Computed values

CuCd2ScTe4 (Aem2) by PET-OMAD-S (machine-learned potential) → VRH shear modulus G 11.06 GPa, Young's modulus (Voigt–Reuss–Hill average) 30.70 GPa, max. Γ phonon freq. (computed cell) 247.9 cm⁻¹, energy relative to the I-42m ordering 3.235 meV/atom, Poisson's ratio (Voigt–Reuss–Hill average) 0.388, longitudinal wave speed cL in a polycrystal 3.313 km/s
WB4 (Immm), +3.38% shear strain between [100] and [010] by GGA-PBEsol → N(E) within ~0.2 eV of EF 0.084 states/eV per atom, strain-induced change in total energy 9.146 meV/atom, shear stress τ 10.24 GPa
Zr6C (P-31m) by MACE-MPA-0 (machine-learned potential) → E_f -0.21 eV per atom
Sn3GeO8 (Pmmm) by GGA-PBEsol → reciprocal of the direction-averaged inverse hole effective mass 1.519 m_0
CrMo3C2N2 (P3m1) by MACE-MPA-0 (machine-learned potential) → lowest q = 0 optical phonon frequency ν_opt (minus sign if imaginary) 94.27 cm⁻¹
Co2PtPd (P4/mmm), -0.5% uniaxial strain along [001] by r²SCAN → net magnetic moment μ 1.21 μB per atom
ZrSiTe, atomically thin sheet, +3% uniaxial strain along the shortest lattice vector, other dimensions fixed by CHGNet 0.3.0 (machine-learned potential) (remark: without LO-TO splitting) → highest Γ-point phonon frequency 290 cm⁻¹
Al3SbO7 (R3m), same cell size and shape as Al3PO7 by r²SCAN → Debye characteristic temperature from elastic data 519.5 K
Eu2O2Se (P-3m1), same cell size and shape as Eu2O2S by OFR2 → net magnetic moment μ 2.40 μB per atom
InSnCu2 (P-3m1), ordered P-3m1 structure with 75% unlike-atom pairs by r²SCAN → volumetric mass density 8.107 g/cc, mean NN distance 2.596 Å, a 4.114 Å, length of lattice vector c 20.16 Å
Ti3Ag3Au (Cmcm), ordered Cmcm structure with 44% unlike-atom pairs by r²SCAN → net magnetic moment μ 0.10 μB per atom
Zr3TiAs4 (P3m1), P = 7.5 GPa by HSE12 → N(E) within ~0.2 eV of EF 0.232 states/eV per atom